DFT results

| crystal | symmetry | case | functional | calculated minimum direct band gap [eV] |
|---|---|---|---|---|
| CsRbGeBr4 | I4mm | +2% biaxial strain in the (110) plane | evGW0@r²SCAN | 2.480 |